With DFT (PBE), we obtain for RbB₃C₅ [Amm2] a density of states N(E) averaged over approximately EF ± 0.2 eV of 0.217 states/eV per atom.

With revPBE, we obtain for the scandium yttrium nitride Sc₂YN₃ [C2/m] (remark: doubtful: it includes the strain energy of another functional's geometry) a formation energy per atom of -1.88 eV atom⁻¹.